PBE gives the (11-20) surface of Hf<sub>3</sub>NbC<sub>4</sub> (R-3m, no. 166) (8.1 Å film) a DOS near E<sub>F</sub> (about ±0.2 eV) of 0.320 states/eV per atom. RPBE gives the (100) surface of polar orthorhombic zirconium(IV) oxide (10.6 Å film) (remark: doubtful: the cells may differ in a second way, such as a distortion that only some of them made, so their differences needn't come from the stated change) an electron affinity of 3.0 eV. In the lab, ZrO2 (phase not stated) shows an electron affinity of 2.5 eV. r²SCAN predicts that a neutral vacancy on the Cd sublattice (site 1 of 2) in ordered Mg<sub>0.4</sub>Cd<sub>0.4</sub>Zn<sub>0.2</sub>Te (Cm, no. 8) (30-atom cell) (remark: doubtful: the moment doesn't fit the electron count, so bands are partly filled on this k-mesh) has a total spin moment m<sub>s</sub> of the cell of 1.496 μ_B and a maximum local spin moment of 0.340 μ_B. PBEsol gives the (110) surface of CsCl-type nickel monoaluminide (8.1 Å film) a γ<sub>surf</sub> of 1.8 J/m2. rev-vdW-DF2 predicts that a free-standing 2D crystal of iron dichloride (R-3m, no. 166) (1 layer) has a work function φ of 5.7 eV. PBE predicts that the (010) surface of Ga3AlP2As2 (Cm) (6.0 Å film) has an ionization potential of 5.3 eV. PBEsol+D3(BJ) predicts that a neutral Mg-on-Zn antisite defect (site 2 of 3) in MgCd<sub>2</sub>Zn<sub>3</sub>O<sub>6</sub> (P3m1, no. 156) (36-atom cell, from the pure elements) (remark: doubtful: it includes the strain energy of another functional's geometry) has a formation enthalpy of -2.7 eV. PBEsol predicts that the (11-20) surface of ordered Mg<sub>0.25</sub>Zn<sub>0.75</sub>S<sub>0.5</sub>Se<sub>0.5</sub> (P3m1, no. 156) (3.9 Å film) has an ionization potential of 6.3 eV.